Simulation summary

Q: What does r2SCAN on HSE06 geometries give for a substitutional Ru impurity at the Ti site in rutile titanium dioxide (P42/mnm) (q = +2, S = 1, approximate C2 symmetry)?
A: The net spin on all the O atoms is 0.62 electrons, the net spin on all the Ru atoms is 1.31 electrons and the net spin on all the Ti atoms is 0.07 electrons.